First-principles data

[MACE-MPA-0 (machine-learned potential)] (010) BaCaO2 surface (No. 62), 5.5 Å thick film: specific surface energy = 0.79 J/m^2
[MACE-MPA-0 (machine-learned potential)] Zr3Fe (No. 123), substitutional Mn impurity at the Fe site, 1 out of 8: ΔE_sub = 0.08 eV
[r2SCAN] BeZn4S3Te2 (No. 160): computed minimum direct band gap = 0.967 eV
[TM] GdBi2O4Cl (P4/mmm), S substituting for O, 1 in 16: total spin moment per cell = 28 μB, largest atomic spin magnetic moment = 6.746 μB